{"formula": "Sr2Cr3O8", "sg": "P-1", "case": "at 300 K", "xc": "r2SCAN+U", "median phonon mean free path for heat conduction [nm]": 51, "thermal-conductivity-weighted median phonon group velocity [km s⁻¹]": 3.5, "thermal-conductivity-weighted median phonon lifetime [ps]": 13}
{"formula": "CrY3S6", "sg": "Pnnm", "case": "temp. 600 K", "xc": "r²SCAN", "median phonon mean free path for heat conduction [nm]": 7.7, "thermal-conductivity-weighted median phonon group velocity [km s⁻¹]": 2.8, "thermal-conductivity-weighted median phonon lifetime [ps]": 2.8}